Simulation summary

Calculations on Zn$_{12}$Sc (I4/mmm) with r²SCAN yield a mean on site force constant (Sc) of 72 N/m and a mean on site force constant (Zn) of 88 N/m.
With r²SCAN, we obtain for CuYSrSe$_{2}$S (Cmcm) a mean on site force constant (Sr) of 58 N/m, a mean on site force constant (Y) of 128 N/m, a mean on site force constant (Cu) of 55 N/m, a mean on site force constant (Se) of 99 N/m and a mean on site force constant (S) of 112 N/m.
Calculations on AuCoS$_{2}$ (P6$_{3}$/mmc) with r²SCAN yield a mean on site force constant (Co) of 289 N/m, a mean on site force constant (Au) of 112 N/m and a mean on site force constant (S) of 229 N/m.
Calculations on Be$_{2}$ZnTe$_{3}$ (Cc) with r²SCAN yield a mean on site force constant (Zn) of 94 N/m, a mean on site force constant (Be) of 97 N/m and a mean on site force constant (Te) of 136 N/m.
Calculations on FeTi$_{2}$O$_{10}$P$_{2}$ (P2$_{1}$/c) with r2SCAN+U yield a mean on site force constant (Fe) of 171 N/m, a mean on site force constant (Ti) of 410 N/m, a mean on site force constant (P) of 987 N/m and a mean on site force constant (O) of 325 N/m.
With r2SCAN+U, we obtain for Na$_{3}$FeF$_{6}$ (trisodium hexafluoroferrate) (P2$_{1}$/c) a mean on site force constant (Na) of 58 N/m, a mean on site force constant (Fe) of 359 N/m and a mean on site force constant (F) of 105 N/m.
Calculations on CdIn2GeN4 (I-42m) with r²SCAN yield a mean on site force constant (Cd) of 130 N/m, a mean on site force constant (In) of 238 N/m, a mean on site force constant (Ge) of 408 N/m and a mean on site force constant (N) of 254 N/m.
With r²SCAN, we obtain for epsilon-oxovanadium(V) phosphate (Cc) a mean on site force constant (V) of 629 N/m, a mean on site force constant (P) of 938 N/m and a mean on site force constant (O) of 347 N/m.
With r2SCAN+rVV10, we obtain for C$_{20}$H$_{12}$MnN$_{2}$O$_{4}$ (C2/c) a mean on site force constant (N) of 620 N/m, a mean on site force constant (H) of 229 N/m, a mean on site force constant (Mn) of 138 N/m, a mean on site force constant (C) of 797 N/m and a mean on site force constant (O) of 403 N/m.
Calculations on α-Zn3P2 (P42/nmc) with r²SCAN yield a mean on site force constant (Zn) of 85 N/m and a mean on site force constant (P) of 152 N/m.
Calculations on chalcopyrite Ga2AsP (I-42d) with r²SCAN yield a mean on site force constant (Ga) of 162 N/m, a mean on site force constant (As) of 189 N/m and a mean on site force constant (P) of 198 N/m.
Calculations on Cu$_{2}$Ba$_{2}$Te$_{2}$S (C2/m) with r2SCAN+rVV10 yield a mean on site force constant (Ba) of 67 N/m, a mean on site force constant (Cu) of 37 N/m, a mean on site force constant (Te) of 83 N/m and a mean on site force constant (S) of 98 N/m.